* Ca2Pd3AuSb4 (P-4m2): r2SCAN meta-GGA mean Bader charge (Ca) 1.47 e, mean Bader charge (Pd) -0.70 e, mean Bader charge (Au) -0.72 e, mean Bader charge (Sb) -0.03 e
* Ba3Bi5 (Fdd2, no. 43): r2SCAN+rVV10 electrons per atom (filled shells, Ba 5p) 6.0, band centre from the Fermi level (filled shells, Ba 5p) -14.12 eV, electrons per atom (filled shells, Bi 6s) 1.9, band centre from the Fermi level (filled shells, Bi 6s) -10.70 eV, electrons per atom (filled shells, Bi 6p) 3.9, band centre from the Fermi level (filled shells, Bi 6p) -2.26 eV
* LaPtGa (P6_3/mmc, no. 194): r2SCAN meta-GGA electrons per atom (filled shells, La 5d) 2.0, band centre from the Fermi level (filled shells, La 5d) -2.70 eV, electrons per atom (filled shells, La 4f) 0.2, band centre from the Fermi level (filled shells, La 4f) -1.99 eV, electrons per atom (filled shells, Pt 5d) 8.9, band centre from the Fermi level (filled shells, Pt 5d) -3.45 eV
* FrK2TaTe4 (I-42m, no. 121): r2SCAN+rVV10 shifted to the HSE06 gap refractive index at long wavelengths 2.34, electronic permittivity 5.48, refractive index at 589 nm 2.82, birefringence at long wavelengths 0.018, birefringence at 589 nm 0.001, onset of direct absorption at 1 per μm 1.95 eV
* KEuI3 (Cmcm, no. 63): r2SCAN+rVV10 nearest neighbours (Eu–I) 3.20 Å, nearest neighbours (K–I) 3.48 Å
* Sr3In4 (Immm): r2SCAN meta-GGA volume 33.5 Å³/atom
* ScCoNi (Imma): r2SCAN meta-GGA field gradient Vzz (Sc) -0.64 ×10²¹ V/m², field gradient's asymmetry (Sc) 0.51, quadrupole coupling size (Sc) 3.40 MHz, highest NQR line (Sc) 0.708 MHz, field gradient Vzz (Co) -3.00 ×10²¹ V/m², field gradient's asymmetry (Co) 0.75
* Ba4GaAs4 (P4_2/nmc, no. 137): r2SCAN+rVV10 volume 33.4 Å³/atom
* Ta4MoSe10 (R3m, no. 160): r2SCAN+rVV10 electrons per atom (filled shells, Ta 5d) 3.9, electrons per atom (filled shells, Mo 4d) 5.2, band centre from the Fermi level (filled shells, Mo 4d) -2.86 eV, electrons per atom (filled shells, Se 4p) 4.3, band centre from the Fermi level (filled shells, Se 4p) -3.21 eV
* Heusler Au2CuAl: r2SCAN meta-GGA nearest neighbours (Au–Al) 2.70 Å, nearest neighbours (Au–Cu) 2.70 Å
* PtZr6N4 (Cmcm, no. 63): r2SCAN meta-GGA mean Bader basin volume (Pt) 27.8 Å³, mean Bader basin volume (Zr) 13.1 Å³, mean Bader basin volume (N) 12.9 Å³
* Ba4ScRe2O12 (R-3m): r2SCAN meta-GGA magnetisation 0.044 T, spin polarisation at Fermi level 94 %